Computed values

trigonal Mg3CdCu6Si2 in No. 156 / PBEsol / mixing enthalpy with respect to P63/mmc Mg2Cu3Si and P63/mmc Cd2Cu3Si -8.993 meV/atom